Task: estimate the r2SCAN+rVV10 result for the reaction Ni(CO)4 → Ni(CO)3* + CO (neutral ligand's displacement) on β-Si3N4(0001) surface with 6.0 NH2/nm² and 6.0 NH/nm² (1.50 nm² slab cell).
Answer: TS distance between the Ni and N atoms that become bonded 2.97 Å, d(Ni–C) at the TS (bond cleaved) 2.72 Å and lower bound on the size of the imaginary frequency along the reaction coordinate at the TS 119 cm-1